Compound; Case; Method; Remark; Shortest O–Hf bond length [Å]; Longest O–Hf bond [Å]
fluorinated monoclinic HfO2(-111) surface (18.3 F/nm²); "surface O atom (bonded to 3 Hf; 3.1 Å below the adsorbate-free surface's top heavy atom) beside intact adsorbed Si(OEt)4, adsorption density 0.76 nm⁻²"; r²SCAN+rVV10; "the surface is metastable, as it has a lower form; a bond of the surface opens"; 2.01; 2.17